Calculated properties

According to transition-state theory on RPBE with r2SCAN+rVV10's prefactor, a single copper adatom on copper (100) with silicon on a quarter of the top-layer lattice sites (remark: not checked against measurements; the added element's arrangement is assumed) has an adatom hop rate per path along the easy diffusion direction at 25 °C of 1.1 s⁻¹, an adatom hop rate per path along the easy diffusion direction at 100 °C of 380 s⁻¹, an adatom hop rate per path along the easy diffusion direction at 250 °C of 290000 s⁻¹ and an adatom hop rate per path along the easy diffusion direction at 400 °C of 1.2e+07 s⁻¹.

At the transition-state theory on RPBE with r2SCAN+rVV10's prefactor level, a single Ru adatom on the Ru/Ta(110) surface alloy with 25% Ru in the top layer (remark: not checked against measurements; the added element's arrangement is assumed) shows an adatom hop rate per path along the easy diffusion direction at 25 °C of 0.44 s⁻¹, an adatom hop rate per path along the easy diffusion direction at 100 °C of 150 s⁻¹, an adatom hop rate per path along the easy diffusion direction at 250 °C of 120000 s⁻¹ and an adatom hop rate per path along the easy diffusion direction at 400 °C of 4.6e+06 s⁻¹.

According to transition-state theory on RPBE with r2SCAN+rVV10's prefactor, a single Mo adatom on the W(110) surface whose outermost layer is one-quarter Pd (remark: not checked against measurements; the added element's arrangement is assumed) has an adatom hop rate per path along the easy diffusion direction at 25 °C of 6.7e-11 s⁻¹, an adatom hop rate per path along the easy diffusion direction at 100 °C of 2.5e-06 s⁻¹, an adatom hop rate per path along the easy diffusion direction at 250 °C of 0.39 s⁻¹ and an adatom hop rate per path along the easy diffusion direction at 400 °C of 300 s⁻¹.

At the transition-state theory on RPBE with r2SCAN+rVV10's prefactor level, a single Mo adatom on one layer of pseudomorphic Pd on Ru(0001) (remark: not checked against measurements; functionals disagree on its spin; the added element's arrangement is assumed; only a scale, as the barrier is under 3 kT) shows an adatom hop rate per path along the easy diffusion direction at 25 °C of 7.3e+10 s⁻¹, an adatom hop rate per path along the easy diffusion direction at 100 °C of 1.3e+11 s⁻¹, an adatom hop rate per path along the easy diffusion direction at 250 °C of 2.5e+11 s⁻¹ and an adatom hop rate per path along the easy diffusion direction at 400 °C of 3.6e+11 s⁻¹.

According to transition-state theory on RPBE, a single Cu adatom on the Co(0001) surface whose outermost layer is one-quarter Pt (remark: not checked against measurements; the added element's arrangement is assumed) has an adatom hop rate per path along the easy diffusion direction at 25 °C of 6.6e+09 s⁻¹, an adatom hop rate per path along the easy diffusion direction at 100 °C of 1.9e+10 s⁻¹ and an adatom hop rate per path along the easy diffusion direction at 250 °C of 6.5e+10 s⁻¹.

According to transition-state theory on r2SCAN+rVV10, Ru/Ir(111) (single adatom, 3% biaxial tensile strain) (remark: not checked against measurements; functionals disagree on its spin) has an adatom hop rate per path along the easy diffusion direction at 25 °C of 400000 s⁻¹, an adatom hop rate per path along the easy diffusion direction at 100 °C of 1e+07 s⁻¹, an adatom hop rate per path along the easy diffusion direction at 250 °C of 3.9e+08 s⁻¹ and an adatom hop rate per path along the easy diffusion direction at 400 °C of 3e+09 s⁻¹.

At the transition-state theory on rev-vdW-DF2 with r2SCAN+rVV10's prefactor level, Hf_1 on clean TiN(100) (remark: the same calculation in r2SCAN+rVV10 missed its lab check on barriers; the program warned about an electronic state; only a scale, as the barrier is under 3 kT) shows an adatom hop rate per path along the easy diffusion direction at 400 °C of 7.9e+10 s⁻¹.

At the transition-state theory on rev-vdW-DF2 with r2SCAN+rVV10's prefactor level, atomic Cu on single-layer graphene (isolated adatom) (remark: the same calculation in r2SCAN+rVV10 missed its lab check on barriers; only a scale, as the barrier is under 3 kT) shows an adatom hop rate per path along the easy diffusion direction at 25 °C of 7e+11 s⁻¹, an adatom hop rate per path along the easy diffusion direction at 100 °C of 7.4e+11 s⁻¹, an adatom hop rate per path along the easy diffusion direction at 250 °C of 7.9e+11 s⁻¹ and an adatom hop rate per path along the easy diffusion direction at 400 °C of 8.2e+11 s⁻¹.

At the transition-state theory on r2SCAN+rVV10 level, a single Mo adatom on Mo(110) with Ni in a quarter of its top layer (remark: not checked against measurements; the added element's arrangement is assumed) shows an adatom hop rate per path along the easy diffusion direction at 25 °C of 5.2e-06 s⁻¹, an adatom hop rate per path along the easy diffusion direction at 100 °C of 0.019 s⁻¹, an adatom hop rate per path along the easy diffusion direction at 250 °C of 230 s⁻¹ and an adatom hop rate per path along the easy diffusion direction at 400 °C of 41000 s⁻¹.

According to transition-state theory on RPBE, a single N adatom on the Fe(100) surface (remark: the same calculation in r2SCAN+rVV10 missed its lab check on barriers) has an adatom hop rate per path along the easy diffusion direction at 25 °C of 5.5e-06 s⁻¹, an adatom hop rate per path along the easy diffusion direction at 100 °C of 0.025 s⁻¹, an adatom hop rate per path along the easy diffusion direction at 250 °C of 360 s⁻¹ and an adatom hop rate per path along the easy diffusion direction at 400 °C of 73000 s⁻¹.

At the transition-state theory on r2SCAN+rVV10 with PBEsol's prefactor level, a single Ir adatom on Rh(111) under 1.5% of biaxial compression (remark: not checked against measurements; functionals disagree on its spin; the slab's magnetism may be an artefact; only a scale, as the barrier is under 3 kT) shows an adatom hop rate per path along the easy diffusion direction at 400 °C of 9.9e+10 s⁻¹.

According to transition-state theory on RPBE with r2SCAN+rVV10's prefactor, a single Ru adatom on the Re(0001) surface (remark: the same calculation in r2SCAN+rVV10 missed its lab check on barriers) has an adatom hop rate per path along the easy diffusion direction at 25 °C of 4700 s⁻¹, an adatom hop rate per path along the easy diffusion direction at 100 °C of 300000 s⁻¹, an adatom hop rate per path along the easy diffusion direction at 250 °C of 3.4e+07 s⁻¹ and an adatom hop rate per path along the easy diffusion direction at 400 °C of 4.7e+08 s⁻¹.

At the transition-state theory on r2SCAN+rVV10 level, a single Ag adatom on Si(100)-(2×1), with one H on each dimer atom (remark: this method missed its lab check on barriers; it lies within the top layers, so is no ordinary adatom) shows an adatom hop rate per path along the easy diffusion direction at 25 °C of 4e+10 s⁻¹.

At the transition-state theory on r2SCAN+rVV10 with PBEsol's prefactor level, an isolated Ru adatom on Ti(0001) under 1.5% biaxial compressive strain (remark: not checked against measurements) shows an adatom hop rate per path along the easy diffusion direction at 25 °C of 4e+08 s⁻¹, an adatom hop rate per path along the easy diffusion direction at 100 °C of 2.3e+09 s⁻¹, an adatom hop rate per path along the easy diffusion direction at 250 °C of 1.7e+10 s⁻¹ and an adatom hop rate per path along the easy diffusion direction at 400 °C of 5e+10 s⁻¹.

According to transition-state theory on r2SCAN+rVV10, Mo_1 on clean MgO(100) (remark: this method missed its lab check on barriers) has an adatom hop rate per path along the easy diffusion direction at 25 °C of 2.4e+09 s⁻¹, an adatom hop rate per path along the easy diffusion direction at 100 °C of 7.8e+09 s⁻¹ and an adatom hop rate per path along the easy diffusion direction at 250 °C of 3e+10 s⁻¹.

According to transition-state theory on r2SCAN+rVV10 with rev-vdW-DF2's prefactor, an isolated Mn adatom on clean Ta-terminated θ-TaN(0001) (remark: this method missed its lab check on barriers; the program warned about an electronic state; the slab's magnetism may be an artefact) has an adatom hop rate per path along the easy diffusion direction at 25 °C of 4.8e+09 s⁻¹ and an adatom hop rate per path along the easy diffusion direction at 100 °C of 1.3e+10 s⁻¹.